## CsAuMnTe2 in Cmme, #67, on the lattice of CsAuHgTe2
HSE results
remark: without LO-TO splitting
top zone-centre optical mode: 196 1/cm